formula  system  functional  remark  Ga 1s BE shift (initial state only) vs. mean Ga BE of the defect-free film [eV]  Ga 1s BE shift (initial state only, same atom, defective minus pristine) [eV]
a-InGaZnO4 (cooling rate 270 K/ps)  Ga atom (bonded to 5 O; 3.21 Å from the defect) at an O vacancy holding two H (charge +2; as one H on metal and a hydroxyl; the missing O was bonded to 1 In, 1 Ga and 2 Zn; nearest metals Ga at 1.8 Å, In at 2.1 Å, Zn at 2.4 Å, Zn at 2.5 Å and In at 3.5 Å)  DFT (r2SCAN)  not checked against measurements; a learned potential made the glass; without the cell's charged background, about 0.2 eV higher per unit of positive charge; with the core hole its sign may differ  0.04  0.08